Within DFT (r2SCAN), the (010) surface plane of NbZr2CN2 [Imm2] (4.5 Å thick) is found to have a work function φ of 2.7 eV. Within WC, the (001) surface of W2Mo [I4/mmm] (18.9 Å film) is found to have a work function φ of 4.2 eV. Within HSEsol, a thin (11-20)-oriented layer of TaN (t ≈ 7 Å, outermost Ta atoms replaced with W) (remark: doubtful: this k-mesh is coarse for a metal) is found to have a work function φ of 5.0 eV. Within rVV10, an isolated sheet of SnSiTe [P4/nmm] (number of layers: 1) is found to have a work function φ of 5.1 eV. The (100) surface of NbAsP [C2/m] (16.1 Å film) was studied in DFT (PBE), where its work function φ equals 4.7 eV. Within DFT (PBEsol), the (001) surface of MoFe2B4 [Immm] (12.5 Å film) is found to have a work function φ of 4.7 eV. Within DFT (r2SCAN), the (111) surface plane of L12 Co3Ta (4.1 Å thick) is found to have a work function φ of 4.8 eV. Within DFT (LDA), a thin (11-20)-oriented layer of VB2 (t ≈ 8 Å, outermost V atoms replaced with Ta) is found to have a work function φ of 4.9 eV. The (110) surface plane of CsCl-type AuMg (4.6 Å thick) was studied in DFT (PBEsol), where its work function φ equals 4.0 eV. An isolated sheet of PbGeCTe [R3m] (3 monolayers) was studied in DFT (LDA) (remark: doubtful), where its work function φ equals 3.5 eV. An isolated sheet of WNbS4 [Pm] (4 monolayers) was studied in optB88-vdW, where its work function φ equals 6.2 eV. Within WC, the (100) surface of ZrTa2 [I4/mmm] (8.4 Å film) is found to have a work function φ of 3.0 eV. The (001) surface plane of Al2GaTi3 [P2/m] (13.9 Å thick) was studied in DFT (LDA), where its work function φ equals 4.6 eV. The (10-10) surface plane of Co2PdSi6 [P-3m1] (6.5 Å thick) was studied in optB86b-vdW, where its work function φ equals 5.1 eV. Within DFT (PBEsol), the (110) surface plane of Sn2Cd2Ni3 [C2/m] (8.0 Å thick) is found to have a work function φ of 4.1 eV. Within DFT (PBE), the (010) surface of HfZrNiP [P21/m] (7.2 Å film) is found to have a work function φ of 3.6 eV. A neutral In vacancy in a sheet of InGaTe2 (36-atom cell) was studied in DFT (PBE) (remark: doubtful), where its work function φ equals 4.7 eV. Within DFT (PBEsol), the (10-10) surface plane of GaRhTh [P-62m] (6.1 Å thick) is found to have a work function φ of 2.9 eV. The (100) surface plane of NbTiO4 [Cmmm] (13.2 Å thick) was studied in DFT (r2SCAN), where its work function φ equals 4.8 eV. Within DFT (PBE), the (110) surface plane of half-Heusler FeTaSb [F-43m] (6.3 Å thick) (remark: doubtful) is found to have a work function φ of 4.2 eV. A sheet of TiSeTe [P3m1] (2 layers) was studied in PBE+rVV10L (remark: doubtful), where its work function φ equals 4.8 eV. The (100) surface plane of Hf3Ge2 [P4/mbm] (7.2 Å thick) was studied in DFT (r2SCAN), where its work function φ equals 3.9 eV. Within DFT (PBE), the (010) surface plane of W3TaSi8 [Cmmm] (11.8 Å thick) is found to have a work function φ of 4.4 eV. The (110) surface plane of B2 CuPd (12.8 Å thick) was studied in DFT (PBE), where its work function φ equals 5.0 eV. Within DFT (PBEsol), the (110) surface plane of Cu2AgWTi [I4mm] (5.7 Å thick) is found to have a work function φ of 4.3 eV. Within DFT (LDA), the (110) surface of VMn [Pm-3m] (11.9 Å film) (remark: doubtful) is found to have a work function φ of 5.0 eV. Within DFT (PBEsol), the (001) surface of SrPtSi [P213] (13.1 Å film) is found to have a work function φ of 3.4 eV. The (010) surface plane of Mo2TiS4 [C2/m] (4.7 Å thick) was studied in DFT (PBEsol), where its work function φ equals 4.7 eV. A thin (10-10)-oriented layer of ZrS (t ≈ 12 Å, outermost S atoms replaced with N) was studied in DFT (PBEsol), where its work function φ equals 3.0 eV. The (101) surface plane of MnSi2 [I4/mcm] (3.6 Å thick) was studied in DFT (r2SCAN) (remark: doubtful), where its work function φ equals 4.7 eV. A (100) film of FeCo2Ni2 (about 11 Å thick (on the ordered crystal's own axes)) was studied in DFT (PBE), where its work function φ equals 4.6 eV. The (11-20) surface of W2MoTaN4 [P3m1] (4.3 Å film) was studied in DFT (PBE), where its work function φ equals 4.1 eV.